DFT-PBEsol predicts that MgMnOSe (Pm) (+2% biaxial strain in the (010) plane) has a net magnetic moment μ of 0.00 μB/atom.

DFT (LDA) gives GePb3C4 (Pmm2) a D(E) averaged from about 0.2 eV below to about 0.2 eV above E_F of 0.331 states/eV per atom.